| crystal | symmetry | theory | reflectivity at 450 nm [%] | reflectivity at 550 nm [%] | reflectivity at 633 nm [%] | reflectivity at 650 nm [%] |
|---|---|---|---|---|---|---|
| Y4AgTeSe2 | P2/m | r2SCAN+rVV10 | 27 | 43 | 46 | 47 |